| Crystal | Symmetry | Functional | States at the Fermi level [per eV per atom] |
|---|---|---|---|
| Mg3Zn3Al8 | Immm | r2SCAN | 0.31 |
| Cr2CoIr | Pmm2 | r2SCAN | 0.67 |
| Y4Al | I4/m | r2SCAN | 0.76 |
| YFe4Al8 | I4/mmm | r2SCAN | 0.48 |